the Rh(CH2CHCH2)(CO)2* + O* → Rh(CO)2* + CH2CH(CH2)O* step on the (100) surface of Rh was studied in RPBE//rev-vdW-DF2 (remark: the saddle is only one stage's, and another may be higher; a much lower path may exist; DFT didn't follow the whole path), where its activation barrier from the separately adsorbed reactants equals 1.22 eV.